Calculated properties

crystal	space group	method	result
CuLuSb₂	P4/nmm, no. 129	r2SCAN	occupation n_5s per Sb atom 1.6; occupied Sb 5s band center relative to the Fermi level -9.80 eV; occupation n_5p per Sb atom 3.6; occupied Sb 5p band center relative to the Fermi level -3.45 eV
Mo₂ZrScC₃	Cm, no. 8	r2SCAN	occupation n_3d per Sc atom 1.8; occupied Sc 3d band center relative to the Fermi level -2.90 eV; occupation n_4d per Zr atom 2.9; occupation n_4d per Mo atom 5.0; occupied Mo 4d band center relative to the Fermi level -3.54 eV; occupation n_2p per C atom 3.2
NpCuTlTe₃	Cmcm, no. 63	r2SCAN+rVV10	occupation n_6s per Tl atom 1.9; Tl 6s-band center vs. VBM (occupied states) -4.75 eV; occupation n_6p per Tl atom 1.1; occupation n_3d per Cu atom 9.8; Cu 3d-band center vs. VBM (occupied states) -2.14 eV; occupation n_6d per Np atom 2.5
Zr₈O₂N₃	C2/m, no. 12	r2SCAN	occupation n_4d per Zr atom 2.7; occupied Zr 4d band center relative to the Fermi level -2.42 eV; occupation n_2p per O atom 4.8; occupied O 2p band center relative to the Fermi level -6.97 eV; occupation n_2p per N atom 4.1; occupied N 2p band center relative to the Fermi level -4.99 eV
NiFe3Sn2(PO4)6	R3	r2SCAN+U	occupation n_5p per Sn atom 0.9; Sn 5p-band center vs. VBM (occupied states) -7.95 eV; occupation n_3p per P atom 1.0; P 3p-band center vs. VBM (occupied states) -7.23 eV; occupation n_2p per O atom 5.0; O 2p-band center vs. VBM (occupied states) -5.08 eV
FePd8Zn2	Immm	r2SCAN	occupation n_3d per Fe atom 6.3; occupied Fe 3d band center relative to the Fermi level -4.09 eV; occupation n_4d per Pd atom 9.4; occupied Pd 4d band center relative to the Fermi level -2.58 eV; occupation n_3d per Zn atom 10; occupied Zn 3d band center relative to the Fermi level -6.96 eV
RhPd2Sn4	R-3m	r2SCAN	occupation n_5p per Sn atom 2.4; occupied Sn 5p band center relative to the Fermi level -3.37 eV
CeTl₂Sb₂S₆	C2/m, no. 12	r2SCAN+rVV10	occupation n_6s per Tl atom 1.9; Tl 6s-band center vs. VBM (occupied states) -4.32 eV; occupation n_6p per Tl atom 0.9; occupation n_5d per Ce atom 2.1; occupation n_4f per Ce atom 1.0; Ce 4f-band center vs. VBM (occupied states) -1.11 eV
SnVTa	Cmcm, no. 63	r2SCAN	occupation n_5d per Ta atom 4.2; occupied Ta 5d band center relative to the Fermi level -2.25 eV; occupation n_3d per V atom 4.0; occupied V 3d band center relative to the Fermi level -1.75 eV; occupation n_5s per Sn atom 1.3; occupied Sn 5s band center relative to the Fermi level -8.56 eV
Al₄Ga₄Mn₄Y	I4/mmm, no. 139	r2SCAN	occupation n_4d per Y atom 2.3; occupied Y 4d band center relative to the Fermi level -2.49 eV; occupation n_3d per Mn atom 5.8; occupied Mn 3d band center relative to the Fermi level -2.39 eV; occupation n_4s per Ga atom 1.1; occupied Ga 4s band center relative to the Fermi level -6.65 eV
Rb2TlGa3F12	R-3m	r2SCAN	occupation n_4p per Rb atom 6.0; Rb 4p-band center vs. VBM (occupied states) -8.49 eV; occupation n_6s per Tl atom 1.8; Tl 6s-band center vs. VBM (occupied states) -1.46 eV; occupation n_6p per Tl atom 0.4; Tl 6p-band center vs. VBM (occupied states) -3.20 eV
Os₂BiK₃O₉	P3̄m1, no. 164	r2SCAN	occupation n_3p per K atom 6.0; occupied K 3p band center relative to the Fermi level -12.90 eV; occupation n_6s per Bi atom 1.7; occupied Bi 6s band center relative to the Fermi level -8.53 eV; occupation n_6p per Bi atom 1.1; occupied Bi 6p band center relative to the Fermi level -5.65 eV
Ni₅Sc₄Y	P4/mmm, no. 123	r2SCAN	occupation n_4d per Y atom 2.3; occupied Y 4d band center relative to the Fermi level -2.20 eV; occupation n_3d per Sc atom 2.0; occupied Sc 3d band center relative to the Fermi level -2.18 eV; occupation n_3d per Ni atom 8.9; occupied Ni 3d band center relative to the Fermi level -2.04 eV
Zr2Ni2AlSb	I-42d	r2SCAN	occupation n_5s per Sb atom 1.5; Sb 5s-band center vs. VBM (occupied states) -10.04 eV; occupation n_5p per Sb atom 3.7; Sb 5p-band center vs. VBM (occupied states) -3.33 eV
Cu₄PtSc	F4̄3m, no. 216	r2SCAN	occupation n_3d per Sc atom 1.9; occupied Sc 3d band center relative to the Fermi level -2.59 eV; occupation n_5d per Pt atom 9.2; occupied Pt 5d band center relative to the Fermi level -3.11 eV; occupation n_3d per Cu atom 9.7; occupied Cu 3d band center relative to the Fermi level -3.19 eV
GaIr₂LaGe	P4/nmm, no. 129	r2SCAN	occupation n_5d per La atom 2.0; occupied La 5d band center relative to the Fermi level -3.07 eV; occupation n_4f per La atom 0.2; occupied La 4f band center relative to the Fermi level -2.09 eV; occupation n_5d per Ir atom 8.1; occupied Ir 5d band center relative to the Fermi level -2.94 eV